Task: estimate the OFR2 result for orthorhombic Fe$_{3}$AlB$_{4}$ (Pmmm).
Answer: total magnetic moment per atom 0.46 μ_B/atom